| Compound | System | Functional | Remark | Result |
|---|---|---|---|---|
| amorphous Al2O3 with 7.2 OH per nm² | reaction [C2H5O]* + Mo(CO)6 → [C2H5O]Mo(CO)5* + CO at a full inhibitor layer of ethanol (bound by EtOH + OH* → C2H5O* + H2O; 5.4 per nm²), 1.11 nm² cell, gas at 10 Pa | transition-state theory on r2SCAN+rVV10 | not checked against measurements; one patch of a glass that a learned potential made; the slab has a lower form; with estimated vibrations | log10 of the net rate per site in s⁻¹, ignoring competing reactions (150 °C) -15.2; log10 of the net rate per site in s⁻¹, ignoring competing reactions (250 °C) -12.3; log10 of the net rate per site in s⁻¹, ignoring competing reactions (350 °C) -10.4 |
| one magnesium atom on an unsupported GaS monolayer with one sulfur vacancy on the upper side | - | HSE06+rVV10 on r2SCAN+rVV10 geometries | not checked against measurements; a trap on the path costs more to leave; from below, a trap on the path costs more to leave | barrier to pass through the sheet from where it lands (from above) 1.13 eV; barrier to pass through the sheet from where it lands (from below) 0.63 eV |